First-principles data

According to PBE, a neutral vacancy on the manganese sublattice (4-fold site) in Mn₂CoCuSb₂ [R3m, No. 160] (24-atom cell, from the pure elements) has a formation energy E_f of 0.18 eV.

According to PBEsol, a neutral vacancy on the zirconium sublattice (site 1 of 3) in HfZr₃S₈ [P1, No. 1] (24-atom cell, from the pure elements) has a formation energy E_f of 7.23 eV.

According to PBEsol, a neutral vacancy on the tantalum sublattice (site 2 of 3) in Ta₄As₃P [C2, No. 5] (32-atom cell, from the pure elements) (remark: doubtful: it includes the strain energy of another functional's geometry) has a formation energy E_f of 3.50 eV.

At the LDA level, a neutral germanium self-interstitial in hexagonal-diamond germanium (48-atom cell, from the pure elements) (remark: doubtful: it includes the strain energy of another functional's geometry) shows a formation energy E_f of 2.86 eV.

At the LDA level, a neutral vacancy on the indium sublattice (4-fold site) in In₂Al₄N₅P [P3m1, No. 156] (36-atom cell, from the pure elements) (remark: doubtful: it includes the strain energy of another functional's geometry) shows a formation energy E_f of 5.41 eV.

At the revTPSS level, a neutral silicon-on-hafnium antisite in HfSiC₂ [R3m, No. 160] (28-atom cell, from the pure elements) (remark: doubtful: it includes the strain energy of another functional's geometry) shows a formation energy E_f of 0.30 eV.

According to LDA, a neutral mercury self-interstitial in CdHg₄S₅ [I4̄m2, No. 119] (30-atom cell, from the pure elements) (remark: doubtful: it includes the strain energy of another functional's geometry) has a formation energy E_f of 1.76 eV.

According to LDA, a neutral indium-on-zinc antisite in a sheet of zinc thioindate (ZnIn₂S₄) (28-atom cell, from the pure elements) has a formation energy E_f of -0.37 eV.

At the PET-OMat-S (machine-learned potential) level, a neutral hydrogen interstitial defect in ZrWC [P3m1, No. 156] (27-atom cell, from the pure elements) shows a formation energy E_f of -0.65 eV.

At the PET-MAD-S 1.6 (machine-learned potential) level, a neutral silicon-on-germanium antisite (next to 2 Ge, 3 Si and 5 W) in WGeSi [Amm2, No. 38] (24-atom cell, from the pure elements) shows a formation energy E_f of -0.60 eV.

At the PBEsol level, a neutral aluminum self-interstitial in GaAlN₂ [P3m1, No. 156] (under +1.6% of biaxial strain in the (0001) plane, 32-atom cell, from the pure elements) shows a formation energy E_f of 8.22 eV.

According to r²SCAN+D3(BJ), a neutral vacancy on the sulfur sublattice (site 2 of 3) in a sheet of ZrSSe (24-atom cell, from the pure elements) (remark: doubtful: it includes the strain energy of another functional's geometry) has a formation energy E_f of 3.55 eV.

At the WC level, a neutral vacancy on the silicon sublattice (site 7 of 7) in SnSi₇C₈ [Pm, No. 6] (32-atom cell, from the pure elements) (remark: doubtful: it includes the strain energy of another functional's geometry) shows a formation energy E_f of 7.28 eV.

According to PET-OMAD-S (machine-learned potential), a neutral vacancy on the barium sublattice (7-fold site) in Ba₇Ga₄As₉ [Pmmn, No. 59] (40-atom cell, from the pure elements) has a formation energy E_f of 3.96 eV.

At the PET-OMat-S (machine-learned potential) level, a neutral Te vacancy (5-fold site) in LuTe2 [P4/nmm] (24-atom cell, Te-rich) shows a formation energy E_f of 2.71 eV.

According to r2SCAN, a neutral carbon self-interstitial in Zr₆CN₅ [P3̄m1, No. 164] (36-atom cell, from the pure elements) has a formation energy E_f of 4.04 eV.

At the PBE+D3(BJ) level, a neutral aluminum-on-copper antisite in AlCu [R3̄m, No. 166] (32-atom cell, Al-rich) (remark: doubtful: it includes the strain energy of another functional's geometry) shows a formation energy E_f of -0.11 eV.

According to r2SCAN, a neutral vacancy on the silicon sublattice (next to 1 Si and 3 Sn) in SnSi₃ [P6̄m2, No. 187] (32-atom cell, Si-rich) has a formation energy E_f of 1.39 eV.

At the LDA level, a neutral In vacancy (site 2 of 4) in In4Se3S [P3m1] (32-atom cell, from the pure elements) (remark: doubtful: it includes the strain energy of another functional's geometry) shows a formation energy E_f of 2.58 eV.

At the PBE level, a neutral Mg vacancy (site 2 of 2) in Mg3FeB8 [Cmmm] (24-atom cell, from the pure elements) shows a formation energy E_f of 2.05 eV.

At the r²SCAN+rVV10 level, a neutral hydrogen interstitial defect in Ti₂SSe₃ [P3m1, No. 156] (24-atom cell, from the pure elements) (remark: doubtful: it includes the strain energy of another functional's geometry) shows a formation energy E_f of 0.81 eV.

According to PET-OMAD-S+D3(BJ) (machine-learned potential), a neutral tellurium-on-antimony antisite in tellurantimony (diantimony tritelluride) (35-atom cell, Sb-rich) has a formation energy E_f of 0.72 eV.

According to LDA, a neutral In vacancy in ScInN2 [R-3m] (28-atom cell, from the pure elements) (remark: doubtful: it includes the strain energy of another functional's geometry) has a formation energy E_f of 4.94 eV.

According to PBE, a neutral Sn-on-Si antisite (site 1 of 4) in SnSi7 [P-4m2] (32-atom cell, Si-rich) has a formation energy E_f of -0.14 eV.

According to r2SCAN, a neutral oxygen interstitial defect in ZrTa₄C₅ [C2/m, No. 12] (30-atom cell, from the pure elements) has a formation energy E_f of 1.48 eV.

According to PBE, a neutral vacancy on the cobalt sublattice (next to 6 Co, 1 Ge and 6 Si) in Co₄GeSi₃ [R3, No. 146] (32-atom cell, from the pure elements) has a formation energy E_f of 1.33 eV.

According to PBE, a neutral carbon interstitial defect in nickel disilicide (NiSi₂) [I4/mcm, No. 140] (under +0.8% of biaxial strain in the (001) plane, 24-atom cell, Si-rich) (remark: doubtful: it includes the strain energy of another functional's geometry) has a formation energy E_f of 2.10 eV.

At the LAK level, a neutral Mg-on-Ge antisite in MgGeN2 [P3m1] (36-atom cell, from the pure elements) (remark: doubtful: it includes the strain energy of another functional's geometry) shows a formation energy E_f of 0.57 eV.

According to PET-MAD-S 1.6 (machine-learned potential), a neutral vacancy on the palladium sublattice in PtPdGe₂ [Pmn2₁, No. 31] (32-atom cell, from the pure elements) has a formation energy E_f of 1.37 eV.

According to PBEsol, a neutral niobium-on-phosphorus antisite in niobium monophosphide (NbP) [I4₁md, No. 109] (under +1% of biaxial strain in the (001) plane, 36-atom cell, P-rich) has a formation energy E_f of 6.78 eV.

According to PET-OMat-S (machine-learned potential), a neutral vacancy on the niobium sublattice in niobium(IV) oxide (NbO₂) [I4₁/a, No. 88] (24-atom cell, Nb-rich) has a formation energy E_f of 2.63 eV.

According to r2SCAN, a neutral vacancy on the nitrogen sublattice (next to 4 Ti and 2 Zr) in ZrTiN [Cmmm, No. 65] (24-atom cell, from the pure elements) (remark: doubtful: it includes the strain energy of another functional's geometry) has a formation energy E_f of 4.28 eV.